Calculated properties

DFT (PBEsol) predicts that K₂PbCuBr₆ (Fm-3m, #225) has a volume per atom of 31 A^3/atom.
MACE-MPA-0 (machine-learned potential) gives HfZr₂SiO₈ (P-4m2, #115) (remark: without LO-TO splitting) a highest phonon wavenumber at q = 0 (without LO–TO splitting) of 704 cm-1.
In the lab, KNbO3 (perovskite, Amm2) shows a static permittivity of 700 (298 K). DFT (PBEsol) predicts that rhombohedral potassium niobate has a static dielectric constant κ of 45.
DFT (PBE) gives Hf₃Zr₅Si₈ (Pm, #6) (in the Hf₃Ti₅Si₈ lattice) a DOS within ~0.4 eV of E_F of 0.265 states/eV per atom.
DFT (LDA) gives Sc₂InGaO₆ (P-3m1, #164) a volume per atom of 12 A^3/atom.
DFT (PBEsol) gives W3Mo4 (R3m) (+1.5% uniaxial strain along [0001]) an a of 4.420 angstrom, a unit-cell parameter c of 19.35 angstrom, a ρ of 14.23 g/cc, an average distance from each atom to its closest neighbor of 2.713 angstrom, a min. W–1NN distance of 2.712 angstrom and a first-shell W bond distance (max.) of 2.765 angstrom.
DFT (r2SCAN) predicts that V₂Cr₂O₃F₉ (C2, #5) has a maximum atom-resolved spin moment of 2.850 μ_B.
SevenNet-0 (machine-learned potential) predicts that molybdenum iron boride (P4/mbm, #127) (uniaxial strain ε = +1% along [100]) has a strain energy of 0.584 meV/atom and a σ_uniaxial (tensile > 0) of 1.771 GPa.